Ca1 O16 Sb8 Zn3 (P2)
functional: r2SCAN+rVV10 with the gap of HSE06, with independent particles
film's extinction coefficient k at 193 nm: 1.23
film's refractive index n at 193 nm: 1.97

Ge1 Os1 Y1 (Pnma)
functional: r2SCAN, with independent particles
film's extinction coefficient k at 193 nm: 1.97
film's refractive index n at 193 nm: 1.90
thickness for an optical density of 3 at 193 nm: 54 nm

Os4 Pr1 Si2 (Cmmm)
functional: r2SCAN, with independent particles
film's extinction coefficient k at 193 nm: 2.28
film's refractive index n at 193 nm: 1.82
thickness for an optical density of 3 at 193 nm: 47 nm

B1 Fe1 Ta1 (P-62m)
functional: r2SCAN, with independent particles
film's extinction coefficient k at 193 nm: 2.21
film's refractive index n at 193 nm: 1.86
thickness for an optical density of 3 at 193 nm: 48 nm